Calculated properties

Crystal, System, Functional, Remark, Result
bare amorphous HfO2, "bis(ethylcyclopentadienyl)ruthenium adsorbed, 1.19 nm² cell, gas at 10 Pa", transition-state theory on r2SCAN+rVV10, crowded by its periodic images; one patch of a glass that a learned potential made, "common logarithm of the fraction of sites occupied by the intact molecule at equilibrium at 250 °C, disregarding reactions -0.3"
amorphous SiO2 with 4.1 OH per nm², "reaction Si(OH)(OtBu)3 → C12H27O4Si* + H* (by O-H scission; Si(OH)(OtBu)3 = tris(tert-butoxy)(hydroxy)silane) at a full inhibitor layer of (dimethylamino)trimethylsilane (bound by SiMe3(NMe2) + H* → SiC3H9* + C2H7N; 2.8 per nm²), less one molecule per cell,, 1.45 nm² cell", HSE06-D3(BJ)//r2SCAN+rVV10, not checked against measurements; one patch of a glass that a learned potential made; the slab has a lower form, "transition-state energy relative to the separated reactants 0.83 eV; activation barrier relative to the adsorbed state 1.84 eV; shift of the transition-state energy by the inhibitor, inhibited less uninhibited surface, each at its best site 1.16 eV; E(adsorbed products) − E(separated reactants) -0.93 eV"